Computed values

Compound & Symmetry & Functional & Elastic modulus C$_{44}$ [GPa] & ν (Hill average) & Polycrystalline longitudinal sound velocity [km s⁻¹] & Shear sound speed (polycrystalline) [km s⁻¹] & Debye temperature Θ$_{D}$ from the average sound velocity [K] \\
\hline
MnCaCl6 & R-3 & PET-OMat-S (machine-learned potential) & 17.02 & 0.238 & 3.645 & 2.138 & 241.0 \\
InCs$_{2}$Br$_{5}$ & No. 123 & PET-OMat-S (machine-learned potential) & 2.13 & 0.308 & 1.917 & 1.010 & 95.23 \\